Computed values

LiAlSe2 (I-42d, tetragonal), -0.8% uniaxial deformation along [100]
functional: HSE06 hybrid DFT
volume: 23.1 Å^3/atom